| crystal | system | theory | remark | change in transition-state energy from the clean surface, with both energies relative to the gas [eV] |
|---|---|---|---|---|
| reaction Ru(C2H5)Cp(CO)2* → Ru(C2H4)Cp(CO)2* + H* on Ru(0001) precovered with 10.1 O per nm² | supercell area of 1.59 nm² | RPBE//rev-vdW-DF2 | it binds differently on the clean surface; the top lies below the separated reactants or products | 0.23 |